Computed values

Compound; Case; Theory; Remark; Core-level Cl 2p3/2 binding-energy shift (relative to Cl bonded to Si in gaseous SiMeCl3) [eV]
amorphous HfO2 surface at a coverage of 6.7 OH per nm²; Cl atom (bonded to Hf of the surface) of reacted SiMeCl3 (split into CH3Cl2Si (on O) and Cl (on Hf)), surface concentration Γ = 0.84 nm⁻²; HSE06 ΔSCF on r2SCAN+rVV10 geometries; "not checked against measurements; one small patch, and a learned potential made the glass; other products may be lower"; -4.15